Simulation summary

[r2SCAN] InGaZnO4 (amorphous, low density, 4.75 g/cm³), O atom (of a hydroxyl; neighbours Ga at 1.93 Å (which has 4 O), In at 2.13 Å (5 O); H at 1.000 Å; 1.0 Å from the defect) at interstitial H (charge -1; as a hydroxyl; nearest metals Ga at 2.4 Å, In at 2.5 Å, Zn at 2.7 Å, In at 2.9 Å and In at 3.0 Å) (remark: such values missed their lab check; a learned potential made the glass; metals trap two of the electrons, and in HSE06 such forms are almost never as stable as charge +1): quadrupole coupling C_Q of ¹⁷O = -4.14 MHz, field-gradient asymmetry η = 0.63